First-principles data

Within r2SCAN meta-GGA, an O vacancy with added Cl near the interface of orthorhombic Hf0.5Zr0.5O2(100) on amorphous SiO2 (0.7 Å into the orthorhombic Hf0.5Zr0.5O2 from interface 1) (remark: one site in one model; the same calculation in HSE06 missed its lab check) is found to have an E(+1/0) − E_v, orthorhombic Hf0.5Zr0.5O2 of 4.38 eV.